Task: estimate the r²SCAN result for Zn₃Cd₂S₃Se₂ (space group Immm, no. 71).
Answer: ΔHf -0.60 eV/atom

Task: estimate the HSE06 result for MoWRh₄ (space group P1̄, no. 2) (remark: doubtful: it includes the strain energy of another functional's geometry).
Answer: ΔHf -0.31 eV/atom

Q: What does vdW-DF3-opt2 give for K3Ag3SbAs (space group R3m)?
A: The ΔHf is -0.36 eV/atom.

Q: What does PBEsol give for MnSb₂ (space group Pa3̄, no. 205)?
A: The ΔHf is 0.10 eV/atom.

Q: What does optB88-vdW give for Ca₂PdPtO₆ (space group P312, no. 149) (remark: doubtful: it includes the strain energy of another functional's geometry)?
A: The ΔHf is -1.77 eV/atom.

Q: What does mBEEF give for Ta₂Cr₃Mn (space group Cmmm, no. 65) (remark: doubtful: it includes the strain energy of another functional's geometry)?
A: The ΔHf is 0.24 eV/atom.

Task: estimate the MACE-MPA-0 (machine-learned potential) result for In3Ga3P4Sb2 (space group Cm).
Answer: ΔHf -0.22 eV/atom

Q: What does LDA give for HfZrTiPtAu₂Al₃ (space group Pm, no. 6) (remark: doubtful: it includes the strain energy of another functional's geometry)?
A: The ΔHf is -0.78 eV/atom.

Task: estimate the r²SCAN result for IrBiS (space group Pca2₁, no. 29).
Answer: ΔHf -0.34 eV/atom

Q: What does r2SCAN+D3(BJ) give for a sheet of Sn3S2Se4 (space group C2/m) (1 layer)?
A: The ΔHf is -0.41 eV/atom.

Q: What does BEEF-vdW give for Mg₄HfAg₅ (space group P4/mmm, no. 123) (remark: doubtful: it includes the strain energy of another functional's geometry)?
A: The ΔHf is -0.14 eV/atom.

Q: What does r²SCAN give for Hf2PdAu3 (space group P4mm)?
A: The ΔHf is -0.73 eV/atom.